Calculated properties

thermal ALD of HfSi on Si-terminated HfSi(210) (axes b < c < a) from HfCp2Cl2, then SiH4, then H2, doses: 10 Pa for 2 s then 100 Pa for 10 s then 100 Pa for 10 s, with 5 s purges
functional: a mean-field microkinetic model on r2SCAN+rVV10//rev-vdW-DF2 (worse than guessing on published processes)
remark: this model missed its lab check; the model has no sink for the precursor's carbon, so any that stays limits growth; no growth of HfSi, with solid SiC favoured; that may be false, as this functional puts deposition too far uphill
net Hf deposition per ALD cycle at 400 °C: 0.00 atoms/nm²
net Si deposition per ALD cycle at 400 °C: 0.00 atoms/nm²